Calculated properties

crystal; symmetry; system; functional; remark; result
MnP-type nickel monosilicide; -; +4.5% biaxial strain in the (001) plane, other dimensions held; HSE12s; doubtful: it relaxed to a cell whose proportions differ from the given one's by over 8%; "mean density of states in a window of roughly ±0.2 eV centred on E_F 0.206 states/eV per atom; E_strained − E_unstrained 57.44 meV per atom; mean in-plane stress (negative in compression) 15.57 GPa"
Hf3TiP4; P3m1; at 2.5 GPa; DFT-PBEsol; -; mean density of states in a window of roughly ±0.2 eV centred on E_F 0.266 states/eV per atom
TiCo2Pt; P4/mmm; -0.75% biaxial strain in the (001) plane; LDA (VWN); -; "mean density of states in a window of roughly ±0.2 eV centred on E_F 0.994 states/eV per atom; average Fermi velocity 2.333 10⁵ m/s; spin polarisation in the vicinity of the Fermi level -53.74 %; max. atomic spin moment m_s 1.023 μ_B"
TiVSi; P4/nmm, no. 129; -1% uniaxial strain along [100]; N12; -; "mean density of states in a window of roughly ±0.2 eV centred on E_F 0.544 states/eV per atom; E_strained − E_unstrained 0.000 meV per atom; stress along the uniaxial loading direction (positive for tension) 0.007 GPa"
Zr₂Co₂FeNi; C2/m, no. 12; -; MGGAC; -; "mean density of states in a window of roughly ±0.2 eV centred on E_F 0.806 states/eV per atom; spin polarisation in the vicinity of the Fermi level -6.52 %; max. atomic spin moment m_s 2.703 μ_B"
Cr₃Ir; Pm3̄n, no. 223; -; optB88-vdW; -; mean density of states in a window of roughly ±0.2 eV centred on E_F 1.574 states/eV per atom
CdGa₂Te₄ (cadmium gallium telluride); R3̄m, no. 166; on the lattice of MgGa2Te4; r²SCAN+D3(BJ); -; mean density of states in a window of roughly ±0.2 eV centred on E_F 0.098 states/eV per atom
Si4C3Ge; P-43m; -1.5% biaxial strain in the (001) plane; DFT-PBEsol; doubtful: the k-mesh, or the interpolation on it, may be too coarse; mean density of states in a window of roughly ±0.2 eV centred on E_F 0.136 states/eV per atom